Calculated properties

We ran DFT-LDA on Mo$_{3}$GeSi$_{5}$ in Imm2, #44 (remark: doubtful: it includes the strain energy of another functional's geometry) and found that its formation energy is -0.5 eV/atom.
We ran r²SCAN on a free-standing 2D crystal of ordered MoSSe$_{0.5}$Te$_{0.5}$ in Pm, #6 (3 layers) (remark: doubtful) and found that its electron affinity is 3.8 eV.